| crystal | case | theory | remark | BE(Zr 3d5/2) relative to E_vac of the surface prior to adsorption (single-line experimental calibration) [eV] |
|---|---|---|---|---|
| hydroxylated monoclinic ZrO2(-111) surface (4.5 bridging OH/nm²) | surface Zr atom (bonded to 6 O, and to F of the adsorbate; 1.6 Å below the adsorbate-free surface's top heavy atom) beside intact adsorbed octafluorocyclobutane, θ = 0.75 nm⁻² | PBEsol ΔSCF on r2SCAN+rVV10 geometries | its lab check passed, but had no case like this; its calibration, in a metal, may not carry over; less sure for a transition metal in a compound | 185.59 |